{"compound": "Sr3Zn2Sn2", "space_group": "Immm", "system": "neutral Sr vacancy (12-fold site), 35-atom supercell, referenced to the pure elements", "method": "r2SCAN meta-GGA", "ΔEf [eV]": 3.25}
{"compound": "Na3Ca3AlP4", "space_group": "P63mc", "system": "neutral P self-interstitial, 44-atom supercell, referenced to the pure elements", "method": "r²SCAN+rVV10", "remark": "doubtful: it includes the strain energy of another functional's geometry", "ΔEf [eV]": 1.12}
{"compound": "SrCa2Zn2Ga2", "space_group": "R-3m", "system": "neutral Zn vacancy, 28-atom supercell, referenced to the pure elements", "method": "GGA-PBEsol", "ΔEf [eV]": 1.17}
{"compound": "CdHgZn2S4", "space_group": "I-4", "system": "neutral Hg-on-Cd antisite, 32-atom supercell, referenced to the pure elements", "method": "DFT-LDA", "remark": "doubtful: it includes the strain energy of another functional's geometry", "ΔEf [eV]": 0.75}
{"compound": "Ti2Ga", "space_group": "I4/mmm", "system": "neutral Ga-on-Ti antisite, 27-atom cell, Ga-rich", "method": "HSE06 hybrid DFT", "remark": "doubtful: it includes the strain energy of another functional's geometry", "ΔEf [eV]": -0.56}
{"compound": "BaIrPtO6", "space_group": "P312", "system": "neutral O vacancy, 27-atom supercell, referenced to the pure elements", "method": "BLYP", "remark": "doubtful: it includes the strain energy of another functional's geometry", "ΔEf [eV]": 2.12}
{"compound": "TiSn3S6Se2", "space_group": "P-3m1", "system": "neutral S vacancy (site 3 of 3), 36-atom cell, from the pure elements", "method": "r²SCAN+D3(BJ)", "ΔEf [eV]": 1.63}
{"compound": "SrRh2O6", "space_group": "P-31m", "system": "neutral O self-interstitial, 27-atom supercell, referenced to the pure elements", "method": "SevenNet-l3i5 (machine-learned potential)", "ΔEf [eV]": 0.70}
{"compound": "ScCoAl5", "space_group": "P4/mmm", "system": "neutral Al vacancy (12-fold site), 28-atom cell, from the pure elements", "method": "DFT-LDA", "remark": "doubtful: it includes the strain energy of another functional's geometry", "ΔEf [eV]": 2.03}
{"compound": "BaYAgSSe2", "space_group": "Cmcm", "system": "neutral Y-on-Ag antisite, 36-atom supercell, referenced to the pure elements", "method": "PET-OMat-S (machine-learned potential)", "ΔEf [eV]": -0.51}
{"compound": "FeCo4Pt5", "space_group": "Pmmm", "system": "neutral Pt vacancy (site 2 of 3), 40-atom supercell, referenced to the pure elements", "method": "PET-OMat-S (machine-learned potential)", "ΔEf [eV]": 2.08}
{"compound": "BaMg6Zn4", "space_group": "P-6m2", "system": "neutral Ba self-interstitial, 33-atom supercell, referenced to the pure elements", "method": "HSE06 hybrid DFT", "remark": "doubtful: it includes the strain energy of another functional's geometry", "ΔEf [eV]": 2.83}
{"compound": "K2TlSbCl6", "space_group": "R3", "system": "neutral K vacancy (site 2 of 2), 30-atom supercell, referenced to the pure elements", "method": "HSE06 hybrid DFT", "remark": "doubtful: it includes the strain energy of another functional's geometry", "ΔEf [eV]": 4.27}
{"compound": "TiNb4TaC6", "space_group": "P1", "system": "neutral C vacancy (next to 4 Nb and 2 Ta), 36-atom supercell, referenced to the pure elements", "method": "r2SCAN meta-GGA", "ΔEf [eV]": 0.39}
{"compound": "CdHg5STe5", "space_group": "Cm", "system": "neutral Te-on-Hg antisite (site 2 of 5), 36-atom supercell, referenced to the pure elements", "method": "r²SCAN+D3(BJ)-ATM", "remark": "doubtful: it includes the strain energy of another functional's geometry", "ΔEf [eV]": 1.55}
{"compound": "MgV2Ga4", "space_group": "I4/mmm", "system": "neutral Mg vacancy, 28-atom cell, from the pure elements", "method": "r2SCAN meta-GGA", "ΔEf [eV]": 0.36}
{"compound": "IrCoNiAl3", "space_group": "Amm2", "system": "neutral Co vacancy, 24-atom supercell, referenced to the pure elements", "method": "BEEF-vdW", "remark": "doubtful: it includes the strain energy of another functional's geometry", "ΔEf [eV]": 0.79}
{"compound": "RuGa2Al6", "space_group": "P31m", "system": "neutral Ru-on-Al antisite (13-fold site), 27-atom supercell, referenced to the pure elements", "method": "TPSS", "remark": "doubtful: it includes the strain energy of another functional's geometry", "ΔEf [eV]": -0.06}
{"compound": "SnPtGe", "space_group": "F-43m", "system": "neutral Sn vacancy, 24-atom supercell, referenced to the pure elements", "method": "AM05", "remark": "doubtful: it includes the strain energy of another functional's geometry", "ΔEf [eV]": 1.46}
{"compound": "Ti2TaRu6Al3", "space_group": "P-3m1", "system": "neutral Al vacancy (site 2 of 2), 36-atom supercell, referenced to the pure elements", "method": "PET-OMat-S (machine-learned potential)", "ΔEf [eV]": 4.75}
{"compound": "InAl2N2P", "space_group": "Cm", "system": "neutral N vacancy (site 3 of 4), 36-atom supercell, referenced to the pure elements", "method": "r²SCAN+rVV10", "ΔEf [eV]": 3.76}
{"compound": "AcZn2VN4", "space_group": "I-42m", "system": "neutral N vacancy, 32-atom supercell, referenced to the pure elements", "method": "PET-OMat-S (machine-learned potential)", "ΔEf [eV]": 1.85}
{"compound": "TiNbCo5Al", "space_group": "P4/mmm", "system": "neutral Nb-on-Ti antisite, 32-atom supercell, referenced to the pure elements", "method": "r2SCAN meta-GGA", "ΔEf [eV]": 1.21}
{"compound": "Cs4Ag2PBi", "space_group": "Amm2", "system": "neutral Ag vacancy, 32-atom cell, from the pure elements", "method": "r²SCAN+D3(BJ)+SOC", "remark": "doubtful: it includes the strain energy of another functional's geometry", "ΔEf [eV]": 0.99}
{"compound": "In3Ga2P5", "space_group": "C2", "system": "neutral In vacancy (site 2 of 2), 30-atom cell, from the pure elements", "method": "HSE06 hybrid DFT", "remark": "doubtful: it includes the strain energy of another functional's geometry", "ΔEf [eV]": 4.92}
{"compound": "Ta2MoGe2Si4", "space_group": "C2", "system": "neutral Si vacancy (next to 2 Ge, 3 Mo, 3 Si and 2 Ta), 27-atom supercell, referenced to the pure elements", "method": "LAK", "remark": "doubtful: it includes the strain energy of another functional's geometry", "ΔEf [eV]": 1.00}
{"compound": "IrPd3Al4", "space_group": "R3", "system": "neutral Al vacancy (next to 6 Al, 1 Ir and 6 Pd), 32-atom supercell, referenced to the pure elements", "method": "MACE-MPA-0 (machine-learned potential)", "ΔEf [eV]": 2.61}
{"compound": "Ba3Ti2MnO9", "space_group": "P-3m1", "system": "neutral Ti vacancy, 30-atom supercell, referenced to the pure elements", "method": "r2SCAN meta-GGA", "ΔEf [eV]": 13.84}
{"compound": "ordered CdS0.6Se0.4", "space_group": "C2", "system": "neutral Se-on-S antisite (site 2 of 2), 30-atom supercell, referenced to the pure elements", "method": "DFT-LDA", "remark": "doubtful: it includes the strain energy of another functional's geometry", "ΔEf [eV]": 0.19}
{"compound": "V4MoCr3", "space_group": "Pmmm", "system": "neutral Cr-on-Mo antisite, 32-atom cell, from the pure elements", "method": "GGA-PBEsol", "ΔEf [eV]": 0.00}
{"compound": "MgAg2SiS4", "space_group": "I-42m", "system": "neutral Mg vacancy, 32-atom supercell, referenced to the pure elements", "method": "DFT-LDA", "remark": "doubtful: it includes the strain energy of another functional's geometry", "ΔEf [eV]": 4.14}
{"compound": "Sr2LaNbN4", "space_group": "Pmn21", "system": "neutral N vacancy (site 2 of 3), 32-atom supercell, referenced to the pure elements", "method": "HSE06 hybrid DFT", "remark": "doubtful: it includes the strain energy of another functional's geometry", "ΔEf [eV]": 3.22}